* Hg1 Mg1 Se4 Zn2 in P-4m2, no. 115: PET-OMat-S (machine-learned potential) (remark: without LO-TO splitting) ω<sub>max</sub>(Γ) 303 cm^-1
* Sb4 Si3 in Fd-3m, no. 227: r²SCAN calculated bandgap 0.0 eV